Simulation summary

rigid-ion Morse (force field) gives SnSi3O8 (C2) (+2% biaxial strain in the (001) plane) a strain energy per atom of 1.117 meV atom⁻¹ and an avg. in-plane stress (+ = tension) of 0.565 GPa.
rigid-ion Morse (force field) predicts that ordered Ge0.5Si0.5O2 (Pmn21) (biaxial ε∥ = +2.4%, (001) plane) has a strain energy per atom of 17.08 meV atom⁻¹ and an avg. in-plane stress (+ = tension) of 12.53 GPa.
Stillinger-Weber (force field) predicts that ordered Cd0.75Zn0.25Se (P3m1) (uniaxially strained by +3% along [11-20]) has a strain energy per atom of 6.103 meV atom⁻¹ and a uniaxial stress (+ tensile, − compressive) of 2.453 GPa.
PET-OMat-S (machine-learned potential) gives CrPdOSe (Cm) (+2.25% shear strain between [010] and [100]) (remark: doubtful: it relaxed to a cell whose proportions differ from the given one's by over 8%) a strain energy per atom of 1.041 meV atom⁻¹ and a stress in shear of 0.767 GPa.
PBE predicts that ordered W0.5Mo0.5O3 (P21) (uniaxially strained by -1.5% along [010]) has a strain energy per atom of 0.263 meV atom⁻¹ and a uniaxial stress (+ tensile, − compressive) of 0.173 GPa.
r2SCAN predicts that Ta3NbN4O4 (Cm) ((100) biaxial strain, ε∥ = -3%, ε⊥ = 0) (remark: doubtful) has a strain energy per atom of 45.07 meV atom⁻¹.
CHGNet 0.3.0 (machine-learned potential) gives Sc2AlIn3N6 (P1) (biaxial ε∥ = -0.75%, (010) plane) a strain energy per atom of 0.614 meV atom⁻¹ and an avg. in-plane stress (+ = tension) of -0.899 GPa.
PBEsol gives HfWTi2O8 (Pm) (+1% biaxial strain in the (001) plane, other dimensions held) a strain energy per atom of 3.201 meV atom⁻¹ and an avg. in-plane stress (+ = tension) of 4.966 GPa.
r2SCAN predicts that a sheet of BiTeI (-1% biaxial strain in its plane) has a strain energy per atom of 1.616 meV atom⁻¹ and an average in-plane stress σ2D (+ tensile, − compressive) of -0.405 N/m.
PET-OMat-S (machine-learned potential) predicts that CrTiHfN3 (Imm2) (biaxial ε∥ = -1%, (001) plane) has a strain energy per atom of 2.900 meV atom⁻¹ and an avg. in-plane stress (+ = tension) of -4.869 GPa.
PET-OMAD-S (machine-learned potential) gives ordered Ge0.25Si0.75O2 (C2) (biaxial ε∥ = -1.2%, (001) plane) a strain energy per atom of 0.647 meV atom⁻¹ and an avg. in-plane stress (+ = tension) of -0.601 GPa.
PBE predicts that cuprite red copper oxide (biaxial ε∥ = +2%, (111) plane) has a strain energy per atom of 1.662 meV atom⁻¹ and an avg. in-plane stress (+ = tension) of 1.130 GPa.
PBE+D3(BJ) gives InGaSSe (P3m1) ((0001) biaxial strain, ε∥ = +4.5%, ε⊥ = 0) a strain energy per atom of 29.13 meV atom⁻¹ and an avg. in-plane stress (+ = tension) of 3.804 GPa.
PBE predicts that Sr2ZnBi2 (Ibam) (uniaxially strained by +1.2% along [001]) has a strain energy per atom of 0.643 meV atom⁻¹ and a uniaxial stress (+ tensile, − compressive) of 0.529 GPa.
PET-OMAD-S (machine-learned potential) gives ordered Ge0.75Si0.25O2 (P2/m) (biaxial ε∥ = +1.6%, (010) plane) a strain energy per atom of 5.352 meV atom⁻¹ and an avg. in-plane stress (+ = tension) of 5.667 GPa.
GFN1-xTB (tight binding) gives Si9C (Imm2) (+2.25% shear strain between [001] and [010]) a strain energy per atom of 2.077 meV atom⁻¹ and a stress in shear of 1.519 GPa.
PBEsol gives ordered Mg0.5Zn0.5O (R3m) (biaxial ε∥ = -1.2%, (0001) plane) a strain energy per atom of 2.746 meV atom⁻¹ and an avg. in-plane stress (+ = tension) of -3.106 GPa.
vdW-DF-cx gives coccinite (mercury diiodide) (biaxial ε∥ = +2.4%, (001) plane) (remark: doubtful: it relaxed to a cell whose proportions differ from the given one's by over 8%) a strain energy per atom of 1.890 meV atom⁻¹ and an avg. in-plane stress (+ = tension) of 0.284 GPa.
MACE-MPA-0 (machine-learned potential) gives Pd2Au3Cu2Si3 (P2/m) (uniaxially strained by -1.6% along [010]) a strain energy per atom of 0.947 meV atom⁻¹ and a uniaxial stress (+ tensile, − compressive) of -1.284 GPa.
r2SCAN predicts that Sn5Ge7 (C2) (biaxial ε∥ = +3%, (010) plane) has a strain energy per atom of 11.12 meV atom⁻¹ and an avg. in-plane stress (+ = tension) of 2.383 GPa.
PET-MAD-S 1.6 (machine-learned potential) predicts that CdZn2O3 (Imm2) (+1.5% biaxial strain in the (001) plane) has a strain energy per atom of 1.175 meV atom⁻¹ and an avg. in-plane stress (+ = tension) of 0.908 GPa.
PET-OMAD-S (machine-learned potential) predicts that InGaAlP3 (Imm2) (biaxial ε∥ = +3%, (001) plane) has a strain energy per atom of 12.36 meV atom⁻¹ and an avg. in-plane stress (+ = tension) of 2.924 GPa.
r²SCAN+D3(BJ) gives alpha-tin(II) oxide (P4/nmm) (biaxial ε∥ = +1%, (001) plane) a strain energy per atom of 1.806 meV atom⁻¹ and an avg. in-plane stress (+ = tension) of 1.886 GPa.
LDA predicts that high quartz (silicon(IV) oxide) (uniaxially strained by -1.5% along [0001]) has a strain energy per atom of 0.811 meV atom⁻¹ and a uniaxial stress (+ tensile, − compressive) of -1.221 GPa.
PBEsol predicts that Pb4SnS4Te (R3m) (+4.5% uniaxial strain along [010], other dimensions held) has a strain energy per atom of 14.87 meV atom⁻¹ and a uniaxial stress (+ tensile, − compressive) of 3.801 GPa.
r2SCAN gives PbSnSeTe (P4/mmm) (uniaxially strained by -1.5% along [100]) a strain energy per atom of 1.248 meV atom⁻¹ and a uniaxial stress (+ tensile, − compressive) of -0.837 GPa.
PET-OMat-S (machine-learned potential) gives HfZr3Cu2 (P2/m) (+3% shear strain between [001] and [010]) a strain energy per atom of 2.864 meV atom⁻¹ and a stress in shear of 1.585 GPa.
PBE gives ordered HgS0.5Te0.5 (P-4m2) (biaxial ε∥ = -1%, (001) plane) a strain energy per atom of 0.787 meV atom⁻¹ and an avg. in-plane stress (+ = tension) of -0.399 GPa.
PET-OMat-S (machine-learned potential) gives MnP-type FeP (Pnma) (-1% biaxial strain in the (010) plane) a strain energy per atom of 2.583 meV atom⁻¹ and an avg. in-plane stress (+ = tension) of -3.566 GPa.
PBEsol gives ordered Si2.5Ge0.5N4 (Cc) (shear strain of +2.25% between the [001] and [010] directions) a strain energy per atom of 1.994 meV atom⁻¹ and a stress in shear of 2.597 GPa.
PBEsol gives Na2PtO2 (Immm) (uniaxially strained by +0.5% along [001]) a strain energy per atom of 0.050 meV atom⁻¹ and a uniaxial stress (+ tensile, − compressive) of 0.510 GPa.
SevenNet-l3i5 (machine-learned potential) predicts that GdCo3B2 (P6/mmm) (-1.5% uniaxial strain along [0001]) has a strain energy per atom of 0.863 meV atom⁻¹ and a uniaxial stress (+ tensile, − compressive) of -1.639 GPa.